Q: What does PBEsol+DMFT give for RhAgP2O8 (C2/m, No. 12) (biaxially strained by +3% in the (001) plane)?
A: The highest long-lived on-site d-electron moment in the paramagnetic (PM) phase is 0.053 μ_B and the max. instantaneous d moment is 1.075 μ_B.

Task: estimate the PBEsol+DMFT result for SrCaCuO2F2 (Cmcm, No. 63) (remark: doubtful: the run may have ended in a false, metastable or unconverged electronic or spin state).
Answer: highest long-lived on-site d-electron moment in the paramagnetic (PM) phase 0.324 μ_B and quasiparticle mass enhancement 2.703